DFT results

Task: estimate the DFT-HSE06 result for the oxygen vacancy with an added hydrogen atom near the interface of orthorhombic Hf0.5Zr0.5O2(100) deposited on amorphous Al2O3 (0.0 angstroms inside the Al2O3 (amorphous) from interface 1) (remark: one site in one model; a lower structure may be missing; the passivant doesn't stay bonded at the defect; its depth differs with its charge; not checked against measurements).
Answer: passivation ΔE (exothermic negative) for atom exchange with H2 molecules, Fermi level at mid-gap in orthorhombic Hf0.5Zr0.5O2 -0.80 eV

Task: estimate the r2SCAN+rVV10 result for the etch step (*Si)SiCl3 + *Ge-Cl → *Si-*Ge + SiCl4(g), where the two that stay were already bonded before the step (SiCl4 leaving, with a neighbour's Cl; once the site has reacted with 2 Cl2) on Si0.5Ge0.5(100)-(2×1):Cl (one Cl per dimer atom) (before its 2.46 Å bond breaks, the reacting Si has bonded neighbors Cl at 2.05, 2.05, 2.06 Å and Si at 2.46 Å, simulation cell area 1.22 nm²) (remark: this method missed its lab check on desorption; includes the strain of a crowded layer; may include the relief of strain in an etched pit; one random arrangement of the alloy).
Answer: energy change on reaction to the separated products -0.92 eV

Task: estimate the DD-RSH-CAM result for an interstitial N atom in stibnite antimony(III) sulfide (#62).
Answer: nearest-neighbor N-S distance (charge state +5) 1.60 angstrom, nearest-neighbor N-S distance (charge state +4) 1.64 angstrom, nearest-neighbor N-S distance (charge state +3) 1.68 angstrom, nearest-neighbor N-S distance (charge state -1) 1.68 angstrom and nearest-neighbor N-Sb distance (charge state -3) 2.02 angstrom

Q: What does DFT-PBEsol give for the band of the rock of CH3 bonded to Si (the 3rd highest in wavenumber of 3 such; one mode per cell) at the reacting site before the step O-SiMe3* + GaMe3 → O-GaMe2* + SiMe4 (earlier: SiMe3(NMe2) binds at O-H and loses NMe2 as HNMe2) on low-cristobalite SiO2(101) (single-silanol coverage: 4.9 nm⁻²) (slab model with a cell area of 1.6 nm²) (remark: not checked against measurements; less sure, as it couples to atoms that were held)?
A: The integrated IR absorption intensity per cell, polarised along the surface normal is 0.2 km/mol.